Calculations on Mg₂Cl₃Br (112̄0) (P6̄m2) (4.3 Å thick film) with PBE+D3(BJ) yield an E_vac − E_CBM of 3.37 eV.

With DFT-PBE, we obtain for Sb replacing Si (Sb_Si) in GeSi₂C₂Sn (Cm) (site fraction 1/10) (remark: doubtful: it includes the strain energy of another functional's geometry) a substitutional energy of 2.51 eV.

Experiment gives Nb (Im-3m) a mean surface energy of 2.1 J/m² (high temperature, near melting point). Calculations on bcc Nb (1 1 1) (6.6 Å thick film) with DFT-PBEsol yield a surface energy γ of 2.66 J/m^2.

With PBE+D3(BJ), we obtain for a neutral vacant Se site (Va_Se) (site 2 of 3) in HfSnSSe₃ (P3m1) (24-atom supercell, elemental reference states) a formation enthalpy of 1.46 eV.

Calculations on 4H-C (0001) (H-terminated 8.3 Å slab) with HSEsol yield an E_vac − E_CBM of 0.75 eV.

Calculations on a neutral vacant Cl site (Va_Cl) in K₃ClI₂ (C2/m) (+2.4% biaxial strain in the (112̄0) plane of the ordered structure, 24-atom supercell, referenced to the pure elements) with DFT-r2SCAN (remark: doubtful: it includes the strain energy of another functional's geometry) yield a formation enthalpy of 4.81 eV.

Calculations on NiFe (1 0 0) (C2/m) (16.2 Å thick film) with DFT-r2SCAN (remark: doubtful: it includes the strain energy of another functional's geometry) yield a surface energy γ of 2.08 J/m^2.

In experiments on bulk AgCl (Fm-3m), the band gap is 3.2 eV (indirect). Calculations on rock salt AgCl (1 1 0) (15.4 Å thick film) with DFT-HSE06 yield a computed bandgap energy of 2.44 eV.

With DFT-PBEsol, we obtain for B replacing C (B_C) in natrite (Na₂CO₃) (12.5% B substitution) a total spin moment per cell of 0.999 μB and a largest local magnetic moment (spin contribution) of 0.178 μB.

With MACE-MPA-0 (machine-learned potential), we obtain for Ba₄SnPbO₈ (P2/m) a transverse acoustic velocity v_T in polycrystalline form of 2.273 km s⁻¹ and a θ_D from the mean sound velocity of 288.0 K.

Calculations on La₃Mg (1 1 1) (Pm3̄m) (8.7 Å thick film) with optB88-vdW yield an electron work function of 2.45 eV.

With DFT-PBE, we obtain for beta-BaZn₂As₂ (1 0 1) (11.7 Å thick film) a surface energy γ of 0.64 J/m^2.